Computed values

compound; symmetry; case; method; remark; result; measured
NiHgSn4; P4/mmm; at 6 GPa; DFT (PBEsol); -; density of states within about 0.2 eV of the Fermi level 0.542 states/eV per atom; -
rhombohedral dimolybdenum nitride (Mo₂N); R3̄m; -; DFT (PBEsol); -; "density of states within about 0.2 eV of the Fermi level 0.561 states/eV per atom; mean Fermi velocity 4.162 10⁵ m/s"; -
EuGe2-type barium silicide; -; -; revPBE; -; "density of states within about 0.2 eV of the Fermi level 0.323 states/eV per atom; mean Fermi velocity 5.423 10⁵ m/s"; -
Ti2CN; R-3m; -; DFT (PBEsol); -; density of states within about 0.2 eV of the Fermi level 0.331 states/eV per atom; -
hexagonal HfMoN₂; P6̄m2; -; DFT (PBE); -; "density of states within about 0.2 eV of the Fermi level 0.422 states/eV per atom; mean Fermi velocity 4.915 10⁵ m/s"; -
trigonal copper thiogallate (CuGaS₂); P3m1; -; DFT (PBEsol); -; density of states within about 0.2 eV of the Fermi level 0.102 states/eV per atom; -
α-bismuth iron oxide; -; ε = +1% along [112̄0], all other strain components zero; DFT (PBE); not the ground state; "density of states within about 0.2 eV of the Fermi level 0.606 states/eV per atom; spin polarisation near the Fermi level -57.98 %; largest spin moment on one atom 3.392 μB; energy relative to the unstrained cell 0.518 meV/atom; uniaxial stress, positive in tension 1.793 GPa"; unstrained BiFeO3 (perovskite, R3c): ordered moment 3.7 μB (for Fe, neutron diffraction)
rhombohedral Ni₄AuCuSn₂; R3̄m; -; DFT (PBE); -; density of states within about 0.2 eV of the Fermi level 0.569 states/eV per atom; -